Simulation summary

Within DFT-LDA, Ru₂Ir₂CuAl₃ (101̄0) (R3̄m, #166) (3.6 Å film) is found to have a DOS within ~0.2 eV of EF of 0.972 states/eV per atom.
Within DFT (r2SCAN), ZrNbRu₂ (110) (Fm3̄m, #225) (6.7 Å film) is found to have a workfunction of 4.36 eV.
Within DFT (r2SCAN), Fe₁₄ZnGe (Cmmm, #65) is found to have a lattice constant a of 5.956 Å, a unit cell dimension b of 8.019 Å and a lattice parameter c of 8.009 Å.
Within hybrid DFT (HSE06), the neutral Sc vacancy (site 3 of 3) in Sc₆AlN₇ (C2/m, #12) (42-atom cell, from the pure elements) (remark: doubtful: it includes the strain energy of another functional's geometry) is found to have a formation enthalpy of 11.39 eV.